Calculated properties

Cu1 O6 Ru2 (P42/mnm) | MACE-MPA-0 (machine-learned potential) | min. optical phonon freq. at Γ (imag. as negative): 76.31 cm⁻¹
La1 N1 O2 Ti1 (I212121), chlorine-for-oxygen substitution (Cl_{O}) (5-fold site), dopant: Cl, 25% | r2SCAN | a-axis lattice constant: 5.740 Å | unit-cell edge length b: 5.801 Å | c: 8.478 Å | average nearest-neighbor distance at the 2-coordinate dopant site: 2.465 Å | volumetric strain based on volume per atom: 14.62 %
BaCoSO (P21/m), As substituting for S, 1 in 8 | r2SCAN | calculated electronic gap between occupied and empty levels: 0.332 eV
In8 Mg1 (I4/mmm) | BEEF-vdW | min. optical phonon freq. at Γ (imag. as negative): 27.66 cm⁻¹